Computed values

Compound  Case  Theory  Remark  Adsorption energy difference from the bare surface (positive if weaker) [eV]
Rh(EtCp)(cod) adsorbed on Rh(111) precovered with 5.7 NH per nm²  1.57 nm² cell, cod: 1,5-cyclooctadiene  RPBE//rev-vdW-DF2  the same calculation in rev-vdW-DF2 missed its lab check on clean surfaces; it binds differently on the clean surface  0.09
TaCl5 adsorbed on Si-terminated TaSi2(10-12) precovered with 3.9 N(CH3)2 per nm²  1.53 nm² cell  optB88-vdW//rev-vdW-DF2  the same calculation in rev-vdW-DF2 missed its lab check on clean surfaces; it binds differently on the clean surface  0.77